Calculated properties

r2SCAN predicts that a fluorine interstitial in HfZrO4 [P-1, No. 2] (ordered phase of the alloy) (remark: the guest may have taken a host atom's site) has a Bader charge of the F atom in charge state +1 of -0.80 e.
r2SCAN gives a fluorine interstitial in rutile GeO2 [P42/mnm, No. 136] a Bader charge of the F atom in charge state +1 of -0.76 e and a Bader charge of the F atom in charge state -1 of -0.82 e.
r²SCAN+rVV10 predicts that F on Te's site in trigonal Te [P3121] has a Bader charge of the F atom in charge state +1 of -0.72 e, a Bader charge of the F atom in charge state 0 of -0.72 e and a Bader charge of the F atom in charge state -1 of -0.73 e.
r2SCAN gives a fluorine interstitial in α-Ga2O3 a Bader charge of the F atom in charge state +3 of -0.77 e, a Bader charge of the F atom in charge state +1 of -0.79 e and a Bader charge of the F atom in charge state -1 of -0.81 e.